Simulation summary

Within HSE06 on r2SCAN geometries, an In atom (neighbours O at 2.02, 2.11, 2.14, 2.24 and 2.26 Å; nearest metal Zn at 3.11 Å; 3.12 Å from the defect) at an O vacancy holding two H (charge +1; as two H on metals; the missing O was bonded to 2 Ga and 2 Zn; nearest metals Ga at 1.8 Å, Zn at 2.1 Å, Ga at 2.7 Å, Zn at 3.0 Å and Zn at 3.6 Å) in amorphous InGaZnO4 of low density (5.24 g/cm³) (remark: a learned potential made the glass; the structure isn't a minimum in HSE06; this form is never the stable one in HSE06) is found to have a s-channel spin population in the atom's projector augmented-wave sphere of -0.001 electrons, a spin-up minus spin-down p occupancy of the atom's PAW sphere of -0.002 electrons and a net spin of d character in the atom's projector augmented-wave sphere of 0.000 electrons. Within r2SCAN+rVV10, MoO2Cl2 adsorbed on a full inhibitor layer of pinacolborane (bound by HBpin + H* → BC6H12O2* + H2; 2.8 per nm²) on amorphous SiO2 surface with an OH density of 4.1 nm⁻² (1.45 nm² of surface per supercell) (remark: one patch of a glass that a learned potential made; the reference layer relaxed to a lower form; the slab has a lower form) is found to have a shortest Mo–H distance between the molecule and an inhibitor (Mo in the molecule, H in the inhibitor) of 2.95 Å, a height of the precursor's Mo relative to the undisturbed layer's topmost non-H atom of 0.3 Å and a net QTAIM (Bader) charge of the adsorbed species of -0.01 e.